Calculated properties

YHf4N5 in I4/m / r2SCAN / shear elastic modulus 168 GPa / tensile modulus 414 GPa